pristine Ru(0001) compared to a-SiO₂ with a surface OH density of 4.1 per nm², initial uptake of MoOF4 with no inhibitor, 10 Pa precursor partial pressure; transition-state theory on r2SCAN+rVV10 (no better than guessing on published processes) (remark: this method missed its lab check on sticking probabilities; first steps on ideal surfaces, not a film's selectivity; one patch of a glass that a learned potential made; the limits are for a further step that takes 1 s or no time; the slab has a lower form; this approach missed its lab check on selectivity; uptake on Ru(0001) may be too high); lower limit of log10 of the uptake rate on Ru(0001) over that on SiO2 (550 °C): -0.1; upper limit of log10 of the uptake rate on Ru(0001) over that on SiO2 (550 °C): 1.1